DFT results

Compound & Space group & System & Functional & Near-Fermi-level density of states (DOS, window half-width ≈ 0.2 eV) [states/eV per atom] \\
\hline
hexagonal Zr$_{3}$CoPtNiAl$_{3}$ & P$\bar{6}$ & - & DFT-LDA & 0.477 \\
HfNbRuZn & I4/mmm & +2.25% shear strain between [001] and [110] & WC & 0.804 \\